Ir2AuZn3 in C2/m, In at the Zn position (8-fold site), sublattice concentration 1/12
functional: PBEsol
density of states within about 0.4 eV of the Fermi level: 0.252 states/eV per atom

Nb2Rh3Zn in P4/mmm
functional: MS0
density of states within about 0.4 eV of the Fermi level: 0.746 states/eV per atom

ScPtGa in Pnma
functional: HISS+SOC
density of states within about 0.4 eV of the Fermi level: 0.315 states/eV per atom

YSc2N3 in P-3m1, neutral Sc-on-Y antisite defect, 24 atoms/cell
functional: PBEsol
density of states within about 0.4 eV of the Fermi level: 0.042 states/eV per atom

diamond cubic Sn, Nb substitutional, 12.5% Nb-doped
functional: PBEsol
density of states within about 0.4 eV of the Fermi level: 0.584 states/eV per atom

CaMg2Au2 in P4/mmm
functional: PBEsol
density of states within about 0.4 eV of the Fermi level: 0.457 states/eV per atom

RuCuAl3 in I4mm
functional: r2SCAN
density of states within about 0.4 eV of the Fermi level: 0.273 states/eV per atom

Nb6RuAu in Pm-3, neutral Nb vacancy, 32-atom cell
functional: PBEsol
density of states within about 0.4 eV of the Fermi level: 0.884 states/eV per atom

PdCu4Sb in F-43m, neutral Pd-on-Sb antisite, 24-atom cell
functional: HSE06
density of states within about 0.4 eV of the Fermi level: 0.307 states/eV per atom

Zr3GaN in Cmcm, H at the N position, sublattice concentration 1/6
functional: r²SCAN+D3(BJ)
density of states within about 0.4 eV of the Fermi level: 0.600 states/eV per atom

SrGa2Al in Pnma
functional: r2SCAN
density of states within about 0.4 eV of the Fermi level: 0.265 states/eV per atom

Ca2Pt3Cu in R-3m, neutral Cu-on-Ca antisite defect, 24 atoms/cell
functional: r2SCAN
density of states within about 0.4 eV of the Fermi level: 0.437 states/eV per atom